compound  system  method  remark  binding energy per atom against isolated adatoms (positive if bound) [eV]  energy to detach one atom as an isolated adatom [eV]  energy per atom relative to the bulk metal [eV]  binding energy per atom against free atoms (positive if bound) [eV]  energy to split into adsorbed clusters of 2 and 2 atoms [eV]
4-atom Mo cluster on the TiN(111) surface terminated with a monolayer of F substituting for the next N layer  lowest-energy structure found, unreacted with the surface  r2SCAN+rVV10  this method missed its lab check; a larger cell may hold a lower, longer shape; rests on an intact structure that is metastable against reacting with the surface; an idealized termination  2.06  3.37  3.73  2.25  3.05